Crystal; Symmetry; Theory; Volume [Å³ per atom]
NiCr2O7; P21; r²SCAN+U; 15
barium platinum scandium oxide BaPtSc₂O₅; P4/mbm; r²SCAN; 12
intermetallic Gd₂Mg₃Tl₃; Fmmm; r²SCAN; 25
magnesium hafnium oxide MgHfO₃; R3c; GGA-PBE; 12